Computed values

crystal; symmetry; method; result
Hf2AlN MAX phase; -; PBEsol; atomic volume 15.4 Å³/atom
trigonal VMo3Ga2C2; P3m1, no. 156; r2SCAN+SOC; near-Fermi-level density of states (DOS, window half-width ≈ 0.2 eV) 0.639 states/eV per atom